First-principles data

Compound & Symmetry & System & Functional & Remark & Result \\
\hline
β-SiC & - & P–vacancy defect pair (PSi–VC), most favourable atomic arrangement for each defect charge & HSE & not checked against measurements & change in formation energy at a hydrostatic volume change of -1.5% (charge 0) -56 meV; change in formation energy at a hydrostatic volume change of +1.5% (charge 0) 43 meV; change in formation energy at -2% biaxial strain in the (001) plane in the most favourable orientation (charge 0) -346 meV; change in formation energy at +2% biaxial strain in the (001) plane in the most favourable orientation (charge 0) -58 meV; change in formation energy at -1% strain under uniaxial stress along [110] in the most favourable orientation (charge 0) -204 meV; change in formation energy at +1% strain under uniaxial stress along [110] in the most favourable orientation (charge 0) -71 meV \\
MgO & Fm-3m & vacancy of Mg next to a vacancy of O, in its lowest form at each charge & HSE & the supercell may bias an open shell's anisotropy; not checked against measurements & change in formation energy at a hydrostatic volume change of -1.5% (charge -1, Fermi level at the valence band top) 49 meV; change in formation energy at a hydrostatic volume change of +1.5% (charge -1, Fermi level at the valence band top) -58 meV; change in formation energy at -2% biaxial strain in the (001) plane in the most favourable orientation (charge -1, Fermi level at the valence band top) -34 meV; change in formation energy at +2% biaxial strain in the (001) plane in the most favourable orientation (charge -1, Fermi level at the valence band top) -229 meV; change in formation energy at -1% strain under uniaxial stress along [110] in the most favourable orientation (charge -1, Fermi level at the valence band top) -22 meV; change in formation energy at +1% strain under uniaxial stress along [110] in the most favourable orientation (charge -1, Fermi level at the valence band top) -89 meV \\
β-Si₃N₄ & - & P–vacancy defect pair (PSi–VSi), most favourable atomic arrangement for each defect charge & HSE & not checked against measurements & change in formation energy at a hydrostatic volume change of -1.5% (charge -3, Fermi level at the valence band top) 69 meV; change in formation energy at a hydrostatic volume change of +1.5% (charge -3, Fermi level at the valence band top) -92 meV; change in formation energy at -2% biaxial strain in the (001) plane (charge -3, Fermi level at the valence band top) 47 meV; change in formation energy at +2% biaxial strain in the (001) plane (charge -3, Fermi level at the valence band top) -270 meV; change in formation energy at -1% strain under uniaxial stress along [100] in the most favourable orientation (charge -3, Fermi level at the valence band top) -111 meV; change in formation energy at +1% strain under uniaxial stress along [100] in the most favourable orientation (charge -3, Fermi level at the valence band top) -147 meV \\
fluorite-type CoSi₂ & - & As dopant on a Si site (AsSi) & GGA-PBEsol & not checked against measurements & change in formation energy at a hydrostatic volume change of -1.5% 50 meV; change in formation energy at a hydrostatic volume change of +1.5% -49 meV; change in formation energy at -2% biaxial strain in the (001) plane 58 meV; change in formation energy at +2% biaxial strain in the (001) plane -50 meV; change in formation energy at -1% strain under uniaxial stress along [100] 8 meV; change in formation energy at +1% strain under uniaxial stress along [100] -7 meV \\
Ge-I & - & N–O defect pair (N(Ge)–Oᵢ), most favourable atomic arrangement for each defect charge & HSE & - & change in formation energy at a hydrostatic volume change of -1.5% (charge +1, Fermi level at the valence band top) -91 meV; change in formation energy at a hydrostatic volume change of +1.5% (charge +1, Fermi level at the valence band top) 86 meV; change in formation energy at -2% biaxial strain in the (001) plane in the most favourable orientation (charge +1, Fermi level at the valence band top) -95 meV; change in formation energy at -1% strain under uniaxial stress along [110] in the most favourable orientation (charge +1, Fermi level at the valence band top) -11 meV; change in formation energy at +1% strain under uniaxial stress along [110] in the most favourable orientation (charge +1, Fermi level at the valence band top) 41 meV \\
rock-salt TiN & Fm3̄m, cubic & Cr dopant on a Ti site (CrTi) & GGA-PBEsol & not checked against measurements & change in formation energy at a hydrostatic volume change of -1.5% -54 meV; change in formation energy at a hydrostatic volume change of +1.5% 50 meV; change in formation energy at -2% biaxial strain in the (001) plane -129 meV; change in formation energy at +2% biaxial strain in the (001) plane 95 meV; change in formation energy at -1% strain under uniaxial stress along [100] -25 meV; change in formation energy at +1% strain under uniaxial stress along [100] 22 meV \\
cubic In₂O₃ & - & F–Si defect pair (FO–SiIn), most favourable atomic arrangement for each defect charge & HSE & not checked against measurements & change in formation energy at a hydrostatic volume change of -1.5% (charge +2, Fermi level at the valence band top) -103 meV; change in formation energy at a hydrostatic volume change of +1.5% (charge +2, Fermi level at the valence band top) 86 meV; change in formation energy at -2% biaxial strain in the (001) plane in the most favourable orientation (charge +2, Fermi level at the valence band top) -152 meV; change in formation energy at +2% biaxial strain in the (001) plane in the most favourable orientation (charge +2, Fermi level at the valence band top) 63 meV; change in formation energy at -1% strain under uniaxial stress along [110] in the most favourable orientation (charge +2, Fermi level at the valence band top) -58 meV; change in formation energy at +1% strain under uniaxial stress along [110] in the most favourable orientation (charge +2, Fermi level at the valence band top) -1 meV \\
β-Ga₂O₃ & - & C–Ti defect pair (CO–TiGa), most favourable atomic arrangement for each defect charge & HSE & the pair may not be bound; not checked against measurements & change in formation energy at a hydrostatic volume change of -1.5% (charge +3, Fermi level at the valence band top) 146 meV; change in formation energy at a hydrostatic volume change of +1.5% (charge +3, Fermi level at the valence band top) -153 meV; change in formation energy at -2% biaxial strain in the (001) plane (charge +3, Fermi level at the valence band top) 94 meV; change in formation energy at +2% biaxial strain in the (001) plane (charge +3, Fermi level at the valence band top) 164 meV; change in formation energy at -1% strain under uniaxial stress along [100] (charge +3, Fermi level at the valence band top) -56 meV; change in formation energy at +1% strain under uniaxial stress along [100] (charge +3, Fermi level at the valence band top) 62 meV \\
HfZrO₄ & Pc, monoclinic & S dopant on an O site (SO), atomically ordered alloy, global-minimum geometry for each charge state q & HSE & not checked against measurements & change in formation energy at a hydrostatic volume change of -1.5% (charge +2, Fermi level at the valence band top) 278 meV; change in formation energy at a hydrostatic volume change of +1.5% (charge +2, Fermi level at the valence band top) -286 meV; change in formation energy at -2% biaxial strain in the (001) plane (charge +2, Fermi level at the valence band top) 478 meV; change in formation energy at +2% biaxial strain in the (001) plane (charge +2, Fermi level at the valence band top) -491 meV; change in formation energy at -1% strain under uniaxial stress along [100] (charge +2, Fermi level at the valence band top) 74 meV; change in formation energy at +1% strain under uniaxial stress along [100] (charge +2, Fermi level at the valence band top) -73 meV \\
fcc Co & - & substitutional Ti (TiCo) & RPBE & this method missed its lab check & change in formation energy at a hydrostatic volume change of -1.5% 68 meV; change in formation energy at a hydrostatic volume change of +1.5% -66 meV; change in formation energy at -2% biaxial strain in the (111) plane 134 meV; change in formation energy at +2% biaxial strain in the (111) plane -125 meV; change in formation energy at -1% strain under uniaxial stress along [100] 12 meV; change in formation energy at +1% strain under uniaxial stress along [100] -12 meV \\
bcc W & - & substitutional Zn (ZnW) & GGA-PBEsol & this method missed its lab check & change in formation energy at a hydrostatic volume change of -1.5% -57 meV; change in formation energy at a hydrostatic volume change of +1.5% 48 meV; change in formation energy at -2% biaxial strain in the (110) plane -118 meV; change in formation energy at +2% biaxial strain in the (110) plane 45 meV; change in formation energy at -1% strain under uniaxial stress along [100] -24 meV; change in formation energy at +1% strain under uniaxial stress along [100] 8 meV \\
monoclinic HfO₂ & P2₁/c, monoclinic & Ta dopant on a Hf site (TaHf), most favourable atomic arrangement for each defect charge & HSE & the supercell may bias an open shell's anisotropy; not checked against measurements & change in formation energy at a hydrostatic volume change of -1.5% (charge -1, Fermi level at the valence band top) 38 meV; change in formation energy at a hydrostatic volume change of +1.5% (charge -1, Fermi level at the valence band top) -15 meV; change in formation energy at -2% biaxial strain in the (001) plane (charge -1, Fermi level at the valence band top) 69 meV; change in formation energy at +2% biaxial strain in the (001) plane (charge -1, Fermi level at the valence band top) -82 meV; change in formation energy at -1% strain under uniaxial stress along [100] (charge -1, Fermi level at the valence band top) 52 meV; change in formation energy at +1% strain under uniaxial stress along [100] (charge -1, Fermi level at the valence band top) -51 meV \\
alpha-Al₂O₃ & R3̄c, rhombohedral & Na dopant on an Al site (NaAl), most favourable atomic arrangement for each defect charge & HSE & the supercell may bias an open shell's anisotropy; not checked against measurements & change in formation energy at a hydrostatic volume change of -1.5% (charge 0) 232 meV; change in formation energy at a hydrostatic volume change of +1.5% (charge 0) -235 meV; change in formation energy at -2% biaxial strain in the (001) plane (charge 0) 391 meV; change in formation energy at +2% biaxial strain in the (001) plane (charge 0) -456 meV; change in formation energy at -1% strain under uniaxial stress along [100] in the most favourable orientation (charge 0) 41 meV; change in formation energy at +1% strain under uniaxial stress along [100] in the most favourable orientation (charge 0) -98 meV \\
theta-TaN & - & S dopant on a Ta site (STa) & GGA-PBEsol & a doubtful electronic state; not checked against measurements & change in formation energy at a hydrostatic volume change of -1.5% 40 meV; change in formation energy at a hydrostatic volume change of +1.5% -54 meV; change in formation energy at -2% biaxial strain in the (001) plane 63 meV; change in formation energy at +2% biaxial strain in the (001) plane -222 meV; change in formation energy at -1% strain under uniaxial stress along [100] 16 meV; change in formation energy at +1% strain under uniaxial stress along [100] -36 meV \\
monoclinic ZrO₂ & P2₁/c, monoclinic & Ca dopant on a Zr site (CaZr), most favourable atomic arrangement for each defect charge & HSE & not checked against measurements & change in formation energy at a hydrostatic volume change of -1.5% (charge -2, Fermi level at the valence band top) 163 meV; change in formation energy at a hydrostatic volume change of +1.5% (charge -2, Fermi level at the valence band top) -142 meV; change in formation energy at -2% biaxial strain in the (001) plane (charge -2, Fermi level at the valence band top) 493 meV; change in formation energy at +2% biaxial strain in the (001) plane (charge -2, Fermi level at the valence band top) -397 meV; change in formation energy at -1% strain under uniaxial stress along [100] (charge -2, Fermi level at the valence band top) 117 meV; change in formation energy at +1% strain under uniaxial stress along [100] (charge -2, Fermi level at the valence band top) -118 meV \\
Cu₂O & Pn3̄m, cubic & N dopant on an O site (NO), most favourable atomic arrangement for each defect charge & HSE & the supercell may bias an open shell's anisotropy; not checked against measurements & change in formation energy at a hydrostatic volume change of -1.5% (charge 0) -18 meV; change in formation energy at a hydrostatic volume change of +1.5% (charge 0) 18 meV; change in formation energy at -2% biaxial strain in the (001) plane in the most favourable orientation (charge 0) -41 meV; change in formation energy at +2% biaxial strain in the (001) plane in the most favourable orientation (charge 0) -59 meV; change in formation energy at -1% strain under uniaxial stress along [110] in the most favourable orientation (charge 0) -13 meV; change in formation energy at +1% strain under uniaxial stress along [110] in the most favourable orientation (charge 0) -10 meV \\
Si-I & - & C–N defect pair (CSi–NSi), most favourable atomic arrangement for each defect charge & HSE & - & change in formation energy at a hydrostatic volume change of -1.5% (charge -1, Fermi level at the valence band top) -357 meV; change in formation energy at a hydrostatic volume change of +1.5% (charge -1, Fermi level at the valence band top) 340 meV; change in formation energy at -2% biaxial strain in the (001) plane in the most favourable orientation (charge -1, Fermi level at the valence band top) -724 meV; change in formation energy at +2% biaxial strain in the (001) plane in the most favourable orientation (charge -1, Fermi level at the valence band top) 374 meV; change in formation energy at -1% strain under uniaxial stress along [110] in the most favourable orientation (charge -1, Fermi level at the valence band top) -318 meV; change in formation energy at +1% strain under uniaxial stress along [110] in the most favourable orientation (charge -1, Fermi level at the valence band top) -13 meV \\
B2 NiAl & Pm3̄m, cubic & Sn dopant on an Al site (SnAl) & GGA-PBEsol & not checked against measurements & change in formation energy at a hydrostatic volume change of -1.5% 120 meV; change in formation energy at a hydrostatic volume change of +1.5% -115 meV; change in formation energy at -2% biaxial strain in the (001) plane 116 meV; change in formation energy at +2% biaxial strain in the (001) plane -102 meV; change in formation energy at -1% strain under uniaxial stress along [100] 17 meV; change in formation energy at +1% strain under uniaxial stress along [100] -16 meV \\
BN & F4̄3m, cubic & N antisite on the B site (NB), most favourable atomic arrangement for each defect charge & HSE & not checked against measurements & change in formation energy at a hydrostatic volume change of -1.5% (charge +2, Fermi level at the valence band top) -3 meV; change in formation energy at a hydrostatic volume change of +1.5% (charge +2, Fermi level at the valence band top) 1 meV; change in formation energy at -2% biaxial strain in the (001) plane in the most favourable orientation (charge +2, Fermi level at the valence band top) 203 meV; change in formation energy at +2% biaxial strain in the (001) plane in the most favourable orientation (charge +2, Fermi level at the valence band top) 360 meV; change in formation energy at -1% strain under uniaxial stress along [110] in the most favourable orientation (charge +2, Fermi level at the valence band top) 104 meV; change in formation energy at +1% strain under uniaxial stress along [110] in the most favourable orientation (charge +2, Fermi level at the valence band top) 93 meV \\
alpha-quartz SiO₂ & - & C–O defect pair (C(Si)–Oᵢ), most favourable atomic arrangement for each defect charge & HSE & the supercell may bias an open shell's anisotropy; not checked against measurements & change in formation energy at a hydrostatic volume change of -1.5% (charge +1, Fermi level at the valence band top) -25 meV; change in formation energy at a hydrostatic volume change of +1.5% (charge +1, Fermi level at the valence band top) 34 meV; change in formation energy at -2% biaxial strain in the (001) plane (charge +1, Fermi level at the valence band top) -51 meV; change in formation energy at -1% strain under uniaxial stress along [100] in the most favourable orientation (charge +1, Fermi level at the valence band top) -66 meV; change in formation energy at +1% strain under uniaxial stress along [100] in the most favourable orientation (charge +1, Fermi level at the valence band top) -4 meV \\
body-centered cubic Ta & - & substitutional Co (CoTa) & GGA-PBEsol & this method missed its lab check & change in formation energy at a hydrostatic volume change of -1.5% -152 meV; change in formation energy at a hydrostatic volume change of +1.5% 146 meV; change in formation energy at -2% biaxial strain in the (110) plane -223 meV; change in formation energy at +2% biaxial strain in the (110) plane 155 meV; change in formation energy at -1% strain under uniaxial stress along [100] -28 meV; change in formation energy at +1% strain under uniaxial stress along [100] 25 meV \\
cubic ZnS & - & H–H defect pair (Hᵢ–Hᵢ), most favourable atomic arrangement for each defect charge & HSE & the pair may not be bound; not checked against measurements & change in formation energy at a hydrostatic volume change of -1.5% (charge +2, Fermi level at the valence band top) 209 meV; change in formation energy at a hydrostatic volume change of +1.5% (charge +2, Fermi level at the valence band top) -207 meV; change in formation energy at -2% biaxial strain in the (001) plane in the most favourable orientation (charge +2, Fermi level at the valence band top) 301 meV; change in formation energy at +2% biaxial strain in the (001) plane in the most favourable orientation (charge +2, Fermi level at the valence band top) -71 meV; change in formation energy at -1% strain under uniaxial stress along [110] in the most favourable orientation (charge +2, Fermi level at the valence band top) 129 meV; change in formation energy at +1% strain under uniaxial stress along [110] in the most favourable orientation (charge +2, Fermi level at the valence band top) -27 meV \\
bixbyite Y₂O₃ & - & F–vacancy defect pair (FO–VY), most favourable atomic arrangement for each defect charge & HSE & not checked against measurements & change in formation energy at a hydrostatic volume change of -1.5% (charge -2, Fermi level at the valence band top) 146 meV; change in formation energy at a hydrostatic volume change of +1.5% (charge -2, Fermi level at the valence band top) -158 meV; change in formation energy at -2% biaxial strain in the (001) plane in the most favourable orientation (charge -2, Fermi level at the valence band top) 48 meV; change in formation energy at +2% biaxial strain in the (001) plane in the most favourable orientation (charge -2, Fermi level at the valence band top) -413 meV; change in formation energy at -1% strain under uniaxial stress along [110] in the most favourable orientation (charge -2, Fermi level at the valence band top) -25 meV; change in formation energy at +1% strain under uniaxial stress along [110] in the most favourable orientation (charge -2, Fermi level at the valence band top) -104 meV \\
Si₂N₂O & Cmc2₁, orthorhombic & interstitial H (Hᵢ), most favourable atomic arrangement for each defect charge & HSE & not checked against measurements & change in formation energy at a hydrostatic volume change of -1.5% (charge -1, Fermi level at the valence band top) 71 meV; change in formation energy at a hydrostatic volume change of +1.5% (charge -1, Fermi level at the valence band top) -64 meV; change in formation energy at -2% biaxial strain in the (001) plane (charge -1, Fermi level at the valence band top) 232 meV; change in formation energy at +2% biaxial strain in the (001) plane (charge -1, Fermi level at the valence band top) -184 meV; change in formation energy at -1% strain under uniaxial stress along [100] (charge -1, Fermi level at the valence band top) 77 meV; change in formation energy at +1% strain under uniaxial stress along [100] (charge -1, Fermi level at the valence band top) -83 meV \\